DFT results

- rhombohedral La₃ScSe₆ in R3̄: r²SCAN+rVV10 total magnetic moment per atom 0.00 μB per atom
- Ru2MnAl in Fm-3m: r²SCAN maximum magnetic moment on an individual atom 2.97 Bohr magnetons, saturation magnetic polarisation J_s 0.00 T, absolute spin polarisation at the Fermi level 0.00 %, energy of the lowest non-ferromagnetic order relative to the ferromagnetic state -68 meV per magnetic atom
- orthorhombic Ta₂O₅ (ditantalum pentoxide) in Pmmn: r²SCAN enthalpy of formation -3.08 eV atom⁻¹ [measured: Ta2O5 (phase not stated): formation enthalpy = -2050 kJ/mol (298 K)]
- monoclinic AlNbO4 in C2/m, start: r²SCAN: G₀W₀@r²SCAN G0W0-corrected r2SCAN minimum direct band gap 6.15 eV, minimum direct gap minus fundamental gap from G0W0 on top of r2SCAN 0.21 eV
- YRhGa3Ge in I4mm: r²SCAN total magnetic moment per atom 0.00 μB per atom
- tetragonal Tl₂SeBr₆ in I4/m, (100) facet: r²SCAN surface energy γ 0.09 J/m2
- orthorhombic Sc₃CoRu₂ in Cmmm: r²SCAN width of the hyperbolic energy window 0.00 eV, CIELAB chroma C*_ab 4, L* 73, a* -1, yellowness (b*) 4, smallest principal plasma frequency ħω_p 2.15 eV
- tetragonal Fe₅GaGe₂ in I4/mmm: r²SCAN V/N 12.9 Å³/atom
- La9Co2Pb3 in P-3m1, (0001) surface, no spin: r²SCAN electron work function 2.81 eV
- monoclinic P₄Se₅ in P2₁: r²SCAN+rVV10 enthalpy of formation -0.03 eV atom⁻¹
- monoclinic MgCr₂Se₄ in C2/m, wavelength: 193: HSE06 index of refraction at λ = 193 nm (HSE06) 2.08, Δn at 193 nm (HSE06 bands) 0.542
- monoclinic SrIrO₄ in C2/c: r²SCAN shear modulus 30 GPa, E-modulus 78 GPa
- Sr3Ga in P63/m: r²SCAN enthalpy of formation -0.24 eV atom⁻¹
- orthorhombic Sr₂Zn₃ in Cmcm: r²SCAN phonon-limited resistivity at 300 K along the most conductive direction (r2SCAN, with any spin-orbit correction) 27.67 uOhm cm
- monoclinic CdZn₂Te₃ in Cc, (331̄) facet: r²SCAN surface energy γ 0.30 J/m2
- tetragonal In₂AlP₃ in I4̄m2: HSE06 calculated band-gap energy 2.16 eV